[hybrid DFT (HSE06)] BaYLiSe3 (space group Cmcm, no. 63): calculated smallest direct gap = 2.525 eV